1. Mg2SnS4 in Cmc21: MACE-MPA-0 (machine-learned potential) K_0 47 GPa